gaseous Ru((CH3)3CNH)Cl3 by ωB97M-V//ωB97X-D3(BJ) -> ΔEST (triplet minus singlet) 36.2 kJ/mol